Simulation summary

transformation of HOCl plus GeH₄ into HCl plus GeH₃(OH) under aqueous conditions, undissociated molecules at 1 mol/L in pure water, no explicit solvent | ωB97M-V/C-PCM//B3LYP-D4 (remark: checked against only a few measurements) | free energy of reaction ΔGr (T = 25 °C) -266.2 kJ/mol
amorphous In-Ga oxide (In:Ga = 1:2), Ga atom (with a share of the trapped electrons; neighbours O at 1.87, 1.92 and 1.95 Å; nearest metal Ga at 2.49 Å; 3.81 Å from the defect) at interstitial H (charge -1; as a hydroxyl; nearest metals Ga at 2.4 Å, In at 2.6 Å, Ga at 2.7 Å, Ga at 2.8 Å and Ga at 3.1 Å) | r2SCAN meta-GGA (remark: a learned potential made the glass; metals trap two of the electrons, and in HSE06 such forms are almost never as stable as charge +1; includes a lasting rearrangement of the glass) | increase in s-electron count within the atomic sphere relative to the same atom without the defect 0.12
surface reaction NH₃(ads) + O(ads) → NH₂(ads) + OH(ads) on Hf/N-terminated HfN(100) | optB88-vdW//rev-vdW-DF2 (remark: not checked against measurements) | ΔrE for separately adsorbed species -0.61 eV
monoclinic HfO2 (P21/c), Mg on Hf's site next to S on O's site, charge -1, spin 1/2, on the O site with 3 Hf at a mean 2.08 Å, about C1 symmetry, nucleus: O with 3 Hf at 2.08 to 2.14 Å, 3.0 Å from the atom with the most spin | DD-PBE0 on HSE06 geometries (remark: this charge is never the stable one) | isotropic part of the ¹⁷O hyperfine tensor -7.46 MHz | A_dip(¹⁷O) (A∥ = A_iso + 2A_dip) -4.18 MHz | ¹⁷O quadrupolar coupling constant CQ 1.71 MHz | site spin magnetisation (Voronoi-cell integration) 0.030 electrons
beta-trisilicon tetranitride, Hf_Si–Mg_Si complex, net spin 1 μB at charge +1 and 0 μB at charge 0, in a metastable form at charge 0 | HISS (remark: such values missed their lab check) | vertical PL energy, conduction band electron captured by the defect at q = +1 4.93 eV | E_opt (vertical), hole photoionization to the valence band from charge +1 1.70 eV
alpha-quartz germanium(IV) oxide (P3₁21), Si_Ge–Si_Ge complex, charge 0, C1 symmetry, local vibrational mode: the 3rd highest of 16 | r2SCAN meta-GGA (remark: its lab check passed, but had no case like this; may lie within the host's longitudinal optical band) | harmonic frequency shift Δω of the defect with a ³⁰Si–³⁰Si pair relative to ²⁸Si–²⁸Si -7.5 cm⁻¹
gaseous SbMe2(tBu), name: (tert-butyl)dimethylantimony | G0W0@ωB97X-D3(BJ)//ωB97X-D3(BJ) | ionization energy of occupied level 1, counted from the highest, degenerate levels grouped 8.2 eV
a 3-atom Ti cluster on monolayer MoS2, lowest form found, unreacted with the surface | r²SCAN+rVV10 (remark: this method missed its lab check; the intact adatom is only metastable; rests on an intact structure that is metastable against reacting with the surface) | −E_form per atom of the adsorbed cluster, relative to isolated adatoms (positive = stable) 1.11 eV | detachment energy of one atom to an isolated adatom 2.40 eV
surface step MoO₂Br₂* + Si* → MoO₂Br* + SiBr* on the Si-terminated tetragonal MoSi₂(112) surface carrying 16.9 preadsorbed Si per nm², 1.24 nm² cell | optB88-vdW//rev-vdW-DF2 (remark: the same calculation in rev-vdW-DF2 missed its lab check on clean surfaces' barriers; the surface itself rearranges; the layer rearranges into a lower form than its reference; the layer has a lower arrangement that the search missed) | activation energy relative to the separately adsorbed reactants 0.39 eV
Ir(CH₂CHCH₂)(CO)(ads) → Ir(CO)(ads) + CH₂CHCH₂(ads) on Ir(100) | harmonic transition-state theory on RPBE//rev-vdW-DF2 | log10 k_fwd (s⁻¹) at 200 °C 10.0 | log10 k_fwd (s⁻¹) at 300 °C 10.6 | log10 k_fwd (s⁻¹) at 400 °C 11.0 | log10 kb (s⁻¹ per site, unit coverages) at 300 °C 9.0
nitrogen vacancy with an added hydrogen atom near the interface of Si₃N₄ deposited on the polar faces of GaN, 3.9 Å into the GaN from interface 1, the Ga face, (0001), of GaN against Si3N4 | r2SCAN meta-GGA (remark: one site in one model; the passivant doesn't stay bonded at the defect; not checked against measurements) | Eb,H (positive if bound) w.r.t. interstitial H 4.9 Å into GaN at EF = EV(GaN) 0.14 eV | energy gained by moving H from an interstitial site 4.9 Å into GaN to the bound site, EF at the gap centre of GaN 0.14 eV
pristine (101̄0) face of GaN, ordered monolayer of the sulfonic acid C12H26O3S (R-SO3H → RSO3* + H*, R = dodecyl, H* on a surface anion), 4.06 molecules per nm², 2 per cell | BEEF-vdW on rev-vdW-DF2 geometries (remark: not checked against measurements) | ΔE_rxn per molecule (vs uncoated surface + gas, negative if favourable) -3.86 eV
MgO (magnesium monoxide) (Fm3̄m), Li_Mg–Ti_Mg complex, charge 0, spin 1/2, about Cs symmetry | DD-PBE0 on HSE06 geometries | sum of Li atomic spin populations 0.00 electrons | sum of Mg atomic spin populations 0.01 electrons | sum of O atomic spin populations 0.10 electrons | sum of Ti atomic spin populations 0.90 electrons
zinc-blende GaSb (F-43m), vanadium (V, which isn't a vacancy) on Ga's site | DD-RSH-CAM | dNN(V–Sb) at q = 0 2.67 Å | V off-site displacement, q = 0 0.16 Å | dNN(V–Sb) at q = -1 2.69 Å | V off-site displacement, q = -1 0.12 Å
reaction NiCp(NO)* → Ni(Cp)* + NO* on Al/Ni-terminated NiAl(110) precovered with 4.3 C2H5 per nm², 0.94 nm² cell | optB88-vdW//rev-vdW-DF2 (remark: the same calculation in rev-vdW-DF2 missed its lab check on clean surfaces' barriers; the barrier may be too high, as the path starts above the reactants' lowest state; the layer rearranges into a higher form than its reference, and a lower one may exist) | apparent activation barrier, referenced to the gas-phase reactant -0.81 eV | coverage-induced shift of the transition-state energy from its clean-surface value, both relative to the gas phase 0.81 eV
2H-aluminium nitride, vanadium substituting for Al, net spin 1 μB at charge +1 and 2 μB at charge 0 | DD-r²SCAN (remark: such values missed their lab check) | emission bandwidth at 0 K for electron capture by a center of charge +1 0.67 eV | full width at half maximum of the emission band at 0 K for hole capture at charge 0 0.64 eV
TiC (Fm-3m), Ir migration by the vacancy mechanism, on C's site, paired with a vacancy of C | PBEsol on r²SCAN geometries (remark: not checked against measurements; activation energies built on it missed their lab check) | migration energy for three-dimensional diffusion 2.43 eV | highest saddle-point energy for solute jumps, relative to the most stable solute–vacancy pair 2.43 eV
bare a-Al₂O₃ surface, surface Al atom (bonded to 3 O, and to O of the adsorbate; 0.1 Å below the adsorbate-free surface's top heavy atom) beside intact adsorbed acetylacetone (enol), coverage 0.90 per nm² | HSE06 ΔSCF on r²SCAN+rVV10 geometries (remark: one small patch, and a learned potential made the glass; its calibration, in a metal, may not carry over; at best metastable, as a reacted form is lower) | Al 2p3/2 BE (vs. E_vac of the adsorbate-free surface, one-point calibration to experiment) 79.54 eV
amorphous In-Ga-Zn oxide (In:Ga:Zn = 3:1:2), O atom (bonded to 1 In, 1 Ga and 1 Zn; 3.15 Å from the defect) at interstitial H (charge -1; as a hydroxyl; nearest metals Zn at 2.4 Å, Zn at 2.5 Å, Ga at 2.9 Å, Ga at 3.2 Å and In at 3.3 Å) | r2SCAN meta-GGA (remark: not checked against measurements; a learned potential made the glass; it may ionize in a larger cell; metals trap two of the electrons, and in HSE06 such forms are almost never as stable as charge +1; includes a lasting rearrangement of the glass; without the cell's charged background, about 0.2 eV higher per unit of positive charge; with the core hole its sign may differ) | initial-state O 1s core-level shift (CLS) from the mean O binding energy in the defect-free film 0.03 eV | initial-state O 1s core-level binding energy shift relative to the same atom in the defect-free structure -0.10 eV
the gas-phase dissociative ionization e⁻ + Mg(EtCp)(NH2) → Mg(EtCp) + NH2⁺ + 2 e⁻ | CCSD(T)//ωB97X-D3(BJ) (remark: not checked against measurements) | Eth (thermochemical, 0 K) 14.73 eV
isolated V adatom on single-layer WS₂ | DFT (PBEsol) (remark: the same calculation in r2SCAN+rVV10 missed its lab check on barriers; a closer site of lower spin may have been missed) | hopping diffusion barrier E_hop along the lowest-barrier direction 0.782 eV
gallium zinc oxide (amorphous, 1 Ga per 2 Zn), Zn atom (bonded to 4 O; 3.95 Å from the defect) at an O vacancy holding two H (charge 0; as two H on metals; the missing O was bonded to 1 Ga and 3 Zn; nearest metals Zn at 2.0 Å, Ga at 2.2 Å, Zn at 2.3 Å, Zn at 2.3 Å and Ga at 3.3 Å) | HSE06 on r²SCAN geometries (remark: such values missed their lab check; a learned potential made the glass; the sign means little, as η is near 1) | C_Q (e²qQ/h) of ⁶⁷Zn -20.2 MHz
Al(CH₃CH(CH₂)CH₃)3I* → Al(CH₃CH(CH₂)CH₃)3* + I* on the Al/Cu-terminated η2-CuAl(001) surface (axis setting b < c < a) | harmonic transition-state theory on RPBE//rev-vdW-DF2 (remark: a pose with a barely broken bond is lower) | log10 kb (s⁻¹ per site, unit coverages) at 300 °C 9.4
hydroxyl-terminated hexagonal La₂O₃(0001) with a surface OH density of 10.0 nm⁻², F atom (bonded to Mo; accepting an H bond from O; one of 4 alike) of intact adsorbed MoF6, coverage 0.83 per nm² | r²SCAN on r²SCAN+rVV10 geometries (remark: one of several forms of this termination; the surface is metastable, as it has a lower form; a bond of the surface opens) | ground-state Bader charge of F -0.62 e | CLS_max − CLS_min for F 1s over like atoms (initial state) 0.38 eV